First-principles data

According to r2SCAN, PbPdSi(P2O7)2 (space group P21/m) has a C11 of 110 GPa, a C12 of 21.9 GPa, a C13 of 19.8 GPa, a C22 of 140 GPa, a C23 of 58.7 GPa and a C33 of 194 GPa.
At the r2SCAN level, orthorhombic Y₂PtAu (space group Amm2) shows a C11 of 138 GPa, a C12 of 80.9 GPa, a C13 of 97.6 GPa, a C22 of 121 GPa, a C23 of 76.3 GPa and a C33 of 146 GPa.
According to r2SCAN, Nb2Ru2In (space group Cmcm) has a C44 of 76.9 GPa, a C55 of 103 GPa and a C66 of 112 GPa.
At the r2SCAN level, orthorhombic Ca₂ZnMoN₄ (space group Pmn2₁) (remark: elastically unstable) shows a C11 of 165 GPa, a C12 of 73.4 GPa, a C13 of 73.2 GPa, a C22 of 167 GPa, a C23 of 100 GPa and a C33 of 131 GPa.
According to r2SCAN+rVV10, monoclinic As₄Se₂S₃ (space group C2/c) (remark: elastically unstable) has a C44 of 4.4 GPa, a C55 of 15.9 GPa, a C66 of -2.7 GPa, a C15 of -7.3 GPa, a C25 of 3.6 GPa and a C35 of -5.5 GPa.
According to r2SCAN+rVV10, monoclinic La₆SiSe₂S₃ (space group C2/m) has a C11 of 175 GPa, a C12 of 26.0 GPa, a C13 of 30.2 GPa, a C22 of 131 GPa, a C23 of 75.7 GPa and a C33 of 123 GPa.
According to r2SCAN+rVV10, triclinic C₁₈H₂₂N₄O₈ (space group P1̄) has a C45 of -0.3 GPa, a C46 of -1.8 GPa and a C56 of 0.6 GPa.
At the r2SCAN level, orthorhombic Y₂NiRuAl₄ (space group Amm2) shows a C44 of 36.7 GPa, a C55 of 56.1 GPa and a C66 of 94.7 GPa.
According to r2SCAN, monoclinic Ba₂Zn₂Ga (space group C2/m) has a C11 of 47.9 GPa, a C12 of 24.9 GPa, a C13 of 11.5 GPa, a C22 of 34.2 GPa, a C23 of 15.3 GPa and a C33 of 45.1 GPa.
According to r2SCAN+U, monoclinic BaMn₂FeSi₂O₉ (space group C2) has a C44 of 52.0 GPa, a C55 of 40.9 GPa, a C66 of 28.3 GPa, a C15 of 0.1 GPa, a C25 of -6.2 GPa and a C35 of -15.0 GPa.
At the r2SCAN level, hexagonal Sc₃PtGa₅ (space group P6̄2m) shows a C11 of 192 GPa, a C12 of 56.2 GPa, a C13 of 75.5 GPa, a C33 of 196 GPa and a C44 of 90.3 GPa.
According to r2SCAN+U, monoclinic NaZr₂TiF₁₁ (space group C2/m) has a C44 of 24.3 GPa, a C55 of 53.8 GPa, a C66 of 10.6 GPa, a C15 of 29.4 GPa, a C25 of -20.1 GPa and a C35 of -48.0 GPa.
According to r2SCAN, tetragonal V₂CuSn (space group P4/mmm) has a C11 of 131 GPa, a C12 of 127 GPa, a C13 of 85.9 GPa, a C33 of 235 GPa, a C44 of 109 GPa and a C66 of 95.2 GPa.
According to r2SCAN, rhombohedral AgAsS₂O₈ (space group R3̄) has a C15 of 0.6 GPa.
At the r2SCAN+rVV10 level, monoclinic C₈H₆Cl₂HgN₄ (space group P2/c) shows a C46 of -1.8 GPa.
At the r2SCAN level, trigonal Sr₃MgSi₂O₈ (space group P3̄m1) shows a C11 of 202 GPa, a C12 of 71.7 GPa, a C13 of 41.7 GPa, a C33 of 288 GPa, a C44 of 58.4 GPa and a C14 of -2.3 GPa.
According to r2SCAN, orthorhombic Ca₂AgAu (space group Pmc2₁) has a C44 of 17.3 GPa, a C55 of 26.7 GPa and a C66 of 25.2 GPa.
At the r2SCAN+rVV10 level, PdVSe4 (space group Cm) shows a C44 of 34.7 GPa, a C55 of 8.2 GPa, a C66 of 9.6 GPa, a C15 of 1.8 GPa, a C25 of -3.6 GPa and a C35 of -14.5 GPa.
At the r2SCAN+rVV10 level, monoclinic C₇H₆CuN₅ (space group P2₁) shows a C44 of 11.6 GPa, a C55 of 3.9 GPa, a C66 of 1.0 GPa, a C15 of 7.9 GPa, a C25 of 3.0 GPa and a C35 of 7.4 GPa.
According to r2SCAN, trigonal Pr₂O₂(CN₂) (space group P3̄m1) has a C11 of 170 GPa, a C12 of 82.1 GPa, a C13 of 79.6 GPa, a C33 of 193 GPa, a C44 of 6.6 GPa and a C14 of -2.3 GPa.
According to r2SCAN, rhombohedral Ag₃PO₄ (space group R3c) has a C11 of 105 GPa, a C12 of 81.9 GPa, a C13 of 71.4 GPa, a C33 of 88.0 GPa, a C44 of 15.4 GPa and a C14 of 5.3 GPa.
At the r2SCAN level, triclinic SrAg₂ScF₈ (space group P1̄) shows a C11 of 37.9 GPa, a C12 of 33.3 GPa, a C13 of 47.1 GPa, a C22 of 109 GPa, a C23 of 51.5 GPa and a C33 of 149 GPa.
According to r2SCAN+rVV10, MnTiS4 (space group P2/m) has a C11 of 138 GPa, a C12 of 24.5 GPa, a C13 of 12.7 GPa, a C22 of 153 GPa, a C23 of 12.1 GPa and a C33 of 36.4 GPa.
At the r2SCAN level, monoclinic Ca₂Ir₂Zn₃Ga (space group Cm) shows a C46 of 3.1 GPa.